Calculated properties

According to r2SCAN0, C8H14O4 (P1) (+1% biaxial strain in the (010) plane, other dimensions held) has a calculated smallest direct gap of 8.025 eV.
According to HSE03, Zr3W2 (I4/mmm, tetragonal) (-1.6% uniaxial strain along [001]) has a density of states within about 0.2 eV of the Fermi level of 1.089 states/eV per atom, an energy relative to the unstrained cell of 1.676 meV/atom and a uniaxial stress, positive in tension of -1.335 GPa.
At the PBEsol level, ZrIr2Pt (P4/mmm, tetragonal) shows a lowest optical phonon at the zone centre (negative if imaginary) of 132.4 cm⁻¹.
According to HSE06, Y2PtPd3 (R-3m, rhombohedral) has a calculated band gap of 0.0 eV.
According to r²SCAN, BeZn2SeTe2 (Imm2) has a calculated smallest direct gap of 2.100 eV.
According to PET-MAD-S 1.6 (machine-learned potential), InAl3BSb5 (R3m, rhombohedral) has a bulk modulus of 53 GPa.
At the r²SCAN level, Ba4Sn3Ge9 (Cm) (-0.8% uniaxial strain along [001]) shows a density of states within about 0.4 eV of the Fermi level of 0.385 states/eV per atom, an energy relative to the unstrained cell of 0.317 meV/atom and a uniaxial stress, positive in tension of -0.517 GPa.
According to SevenNet-0 (machine-learned potential), Bi2CF2 (P-3m1, trigonal) has an elastic constant C44 of 23.33 GPa, a Poisson's ratio (Hill average) of 0.255, a longitudinal speed of sound in a polycrystal of 2.698 km/s, a transverse speed of sound in a polycrystal of 1.548 km/s and an elastic Debye temperature of 195.9 K.